(100) orthorhombic In3 Sb1 Te2 surface (Immm, no. 71), 4.3 Å slab by GGA-PBEsol (remark: doubtful) => density of states N(E) averaged over approximately EF ± 0.2 eV 0.438 states/eV per atom
(110) tetragonal Ag1 Y4 Zn1 surface (P4/mmm, no. 123), 10.0 Å slab by rev-vdW-DF2 => density of states N(E) averaged over approximately EF ± 0.2 eV 1.412 states/eV per atom
tetragonal Rh2 Sn1 Y3 (P4/mmm, no. 123) by HISS => density of states N(E) averaged over approximately EF ± 0.2 eV 0.251 states/eV per atom
(110) cubic Co1 Ga1 Ru1 V1 surface (F-43m, no. 216), 8.2 Å slab by WC => density of states N(E) averaged over approximately EF ± 0.2 eV 0.727 states/eV per atom, largest atomic spin magnetic moment 0.041 Bohr magnetons
hexagonal Ga5 Sr1 (P6/mmm, no. 191) by optB88-vdW => density of states N(E) averaged over approximately EF ± 0.2 eV 0.437 states/eV per atom
(11-20) rhombohedral Ag1 Au1 Mg1 Sr1 surface (R3m, no. 160), 14.0 Å slab by r2SCAN+SOC => density of states N(E) averaged over approximately EF ± 0.2 eV 0.450 states/eV per atom
PbO2 (Pnma), (100) surface, 12.2 Å film by PBEsol+D3(BJ) => density of states N(E) averaged over approximately EF ± 0.2 eV 0.236 states/eV per atom
monoclinic Ta1 Te6 Zr2 (C2/m, no. 12), isolated sheet, 2-layer stack by r2SCAN+D3(BJ) => density of states N(E) averaged over approximately EF ± 0.2 eV 0.439 states/eV per atom
(100) tetragonal Co1 Ge1 Mg1 surface (P4/nmm, no. 129), 5.8 Å slab by HSE06 hybrid DFT => density of states N(E) averaged over approximately EF ± 0.2 eV 0.537 states/eV per atom
(100) monoclinic Cu3 Ge2 Sr1 surface (C2/m, no. 12), 7.1 Å slab by r2SCAN meta-GGA (remark: doubtful) => density of states N(E) averaged over approximately EF ± 0.2 eV 0.450 states/eV per atom
(10-10) rhombohedral Nb3 Pt2 Ta3 surface (R32, no. 155), 10.5 Å slab by vdW-DF3-opt2 => density of states N(E) averaged over approximately EF ± 0.2 eV 1.047 states/eV per atom
(100) monoclinic Co4 Mn1 Ni8 surface (C2/m, no. 12), 7.8 Å slab by r2SCAN meta-GGA => density of states N(E) averaged over approximately EF ± 0.2 eV 0.945 states/eV per atom, spin polarisation of the electronic states near the Fermi level -70.33 %, largest atomic spin magnetic moment 3.609 Bohr magnetons